Crystal	Symmetry	Method	Result
Ac2AsH2Cl	P-3m1	r2SCAN	arsenic 4p occupation number per atom 3.8; arsenic 4p band centre (filled states only, valence band top at zero) -0.68 eV; hydrogen 1s occupation number per atom 1.1; hydrogen 1s band centre (filled states only, valence band top at zero) -2.32 eV; chlorine 3p occupation number per atom 5.3; chlorine 3p band centre (filled states only, valence band top at zero) -4.84 eV
K2Na2NbW3O12	Pmm2	r2SCAN+U	oxygen 2p occupation number per atom 4.9; O 2p-band center vs. E_F (occupied states) -5.23 eV
Gd3NiPdAgIn3	P-6	r2SCAN	indium 5p occupation number per atom 2.3; In 5p-band center vs. E_F (occupied states) -2.39 eV
Au2GaBi	Pmmn	r2SCAN	bismuth 6s occupation number per atom 1.9; Bi 6s-band center vs. E_F (occupied states) -10.99 eV; bismuth 6p occupation number per atom 3.2; Bi 6p-band center vs. E_F (occupied states) -3.15 eV
Ba2Pt3RuO12	R-3m	r2SCAN	oxygen 2p occupation number per atom 4.9; O 2p-band center vs. E_F (occupied states) -3.47 eV
Sc12RhIn3	P4/mmm	r2SCAN	scandium 3d occupation number per atom 1.8; Sc 3d-band center vs. E_F (occupied states) -1.17 eV; rhodium 4d occupation number per atom 8.4; Rh 4d-band center vs. E_F (occupied states) -2.54 eV; indium 5s occupation number per atom 1.3; In 5s-band center vs. E_F (occupied states) -5.84 eV
Eu2ZnAl7	P4mm	r2SCAN	aluminum 3p occupation number per atom 2.2; Al 3p-band center vs. E_F (occupied states) -3.32 eV
La2Ru2Ga3	P-1	r2SCAN	gallium 4s occupation number per atom 1.1; Ga 4s-band center vs. E_F (occupied states) -6.67 eV; gallium 4p occupation number per atom 2.0; Ga 4p-band center vs. E_F (occupied states) -2.82 eV
Pu2H4Se	R-3m	r2SCAN	plutonium 6d occupation number per atom 2.1; plutonium 5f occupation number per atom 5.3; plutonium 5f band centre (filled states only, valence band top at zero) -0.80 eV; hydrogen 1s occupation number per atom 1.0; hydrogen 1s band centre (filled states only, valence band top at zero) -3.63 eV; selenium 4p occupation number per atom 4.3
Ti2NbAu	P4/mmm	r2SCAN	titanium 3d occupation number per atom 2.8; Ti 3d-band center vs. E_F (occupied states) -1.39 eV; niobium 4d occupation number per atom 4.6; Nb 4d-band center vs. E_F (occupied states) -1.36 eV; gold 5d occupation number per atom 9.4; Au 5d-band center vs. E_F (occupied states) -5.59 eV
Ni4IrSn	C2/m	r2SCAN	nickel 3d occupation number per atom 8.9; Ni 3d-band center vs. E_F (occupied states) -1.90 eV; iridium 5d occupation number per atom 8.1; Ir 5d-band center vs. E_F (occupied states) -3.35 eV; tin 5s occupation number per atom 1.4; Sn 5s-band center vs. E_F (occupied states) -9.17 eV
HfPd4Pt4	I4/mmm	r2SCAN	hafnium 5d occupation number per atom 2.8; Hf 5d-band center vs. E_F (occupied states) -3.57 eV; palladium 4d occupation number per atom 9.3; Pd 4d-band center vs. E_F (occupied states) -2.79 eV; platinum 5d occupation number per atom 9.0; Pt 5d-band center vs. E_F (occupied states) -3.16 eV